Calculations on Mo diffusion via vacancies in Mo3Al (Pm-3n) (self-diffusion, rich conditions limited only by precipitation of the pure elements or spontaneous vacancies, not by secondary compounds) with r2SCAN meta-GGA (remark: this method missed its lab check; an upper bound; diffusion in real samples may be far faster) yield an activation energy for diffusion including vacancy formation in the molybdenum-rich limit of 6.89 eV and an activation energy for diffusion including vacancy formation in the aluminum-rich limit of 6.54 eV.

With r2SCAN meta-GGA, we obtain for Hf-site La paired with an interstitial Cu atom in monoclinic HfO2 (P21/c) (total magnetization (μB): 0 for q = +2, 1 for q = +1, metastable minimum for q = +1) (remark: from an extrapolated curve; such barriers missed their lab check, and real ones can be far lower) a classical electron-capture energy barrier from the crossing of the configuration-coordinate curves, initial charge +2 of 2.10 eV.

Calculations on an O atom (bonded to 2 In and 2 Zn at 1.89 to 2.58 Å) in In-Zn-O in the amorphous phase (In:Zn at. ratio 1:1) (quenched, defect-free, sample ID 7) with LAK on r²SCAN geometries (remark: such values missed their lab check; a learned potential made the glass; the sign means little, as η is near 1) yield a C_Q(¹⁷O) of -2.04 MHz.

Calculations on Si-site Ti paired with an interstitial H atom in 4H-SiC (4H polytype, charge 0, spin 1/2, on the quasi-cubic site of Si, about Cs symmetry, nucleus: Si with 4 C at 1.83 to 1.90 Å, 3.16 Å from the atom with the most spin, mean of 2 alike) with DD-PBE0 on HSE06 geometries (remark: this charge is never the stable one; the isotropic part lacks core polarization) yield a ²⁹Si a_iso of -11.1 MHz and an anisotropic HF interaction constant b for ²⁹Si (defined by A∥ = a + 2b) of -0.81 MHz.

Calculations on SiHN(CH3)2_ads → N(CH3)2_ads + SiH_ads on ScSi(010) (Sc/Si-term., c < a < b) with harmonic transition-state theory on RPBE//rev-vdW-DF2 yield a log10 of the forward rate constant in s⁻¹ at 200 °C of 11.3, a log10 of the forward rate constant in s⁻¹ at 300 °C of 11.7, a log10 of the forward rate constant in s⁻¹ at 400 °C of 12.0 and a log10 of the reverse reaction rate per site in s⁻¹ at unit coverages and 300 °C of 5.4.

With GGA-PBEsol, we obtain for the band of the skeletal bend at N bonded to two C and two Zr (mixed with the antisymmetric Zr-N stretch of N bonded to two C and two Zr; skeletal bend at Zr bonded to N and six O; the lower in wavenumber of 2 such; one mode per cell) at the reacting site after the step SiMe3(NMe2) → SiMe3* + NMe2* on bare monoclinic ZrO2(-111) (1.3 nm² cell) (remark: not checked against measurements; the product may have lower forms; less sure, as it couples to atoms that were held; rough, from few k-points) an IIR per cell (in-plane, x + y) of 150 km/mol.

With CCSD(T)//ωB97X-D3(BJ), we obtain for the gas-phase dissociative ionization e⁻ + SbCl2(OtBu) → SbCl2 + OtBu⁺ (rearranged) + 2 e⁻ (remark: not checked against measurements) a 0 K thermochemical limit for the reaction of 9.18 eV.

Calculations on the reaction Si-OH + H2S → Si-SH + H2O of one molecule with one Si-OH bond in a-SiO2 with OH:Si = 1:6 (Si36O75H6 cell) (cleavage of one 1.61 Å bond chosen for a low-lying transition state, between an attacked Si bonded to 4 O and a leaving O bonded to 1 H and 1 Si with a bond angle of 119°) with r²SCAN+rVV10 (remark: not checked against measurements; the glass is a bond-switching model) yield a pre-reactive complex energy relative to the separated reactants (free molecule and empty glass) of -0.47 eV.